a single adatom of Mo on the Cu(111) substrate capped with one pseudomorphic Ir layer was studied in transition-state theory on r²SCAN+rVV10 (remark: not checked against measurements; the added element's arrangement is assumed; the prefactor is assumed, and may be tenfold off), where its exchange rate per path with a surface atom at 25 °C equals 7.5 s⁻¹, its exchange rate per path with a surface atom at 100 °C equals 2300 s⁻¹, its exchange rate per path with a surface atom at 250 °C equals 1.8e+06 s⁻¹ and its exchange rate per path with a surface atom at 400 °C equals 7.4e+07 s⁻¹.

Within transition-state theory on RPBE with r²SCAN+rVV10's prefactor, a single In adatom on Mo(211) (remark: the same calculation in r2SCAN+rVV10 missed its lab check on barriers; the prefactor is assumed, and may be tenfold off) is found to have an exchange rate per path with a surface atom at 25 °C of 1.7e-14 s⁻¹, an exchange rate per path with a surface atom at 100 °C of 2.8e-09 s⁻¹, an exchange rate per path with a surface atom at 250 °C of 0.0026 s⁻¹ and an exchange rate per path with a surface atom at 400 °C of 5.2 s⁻¹.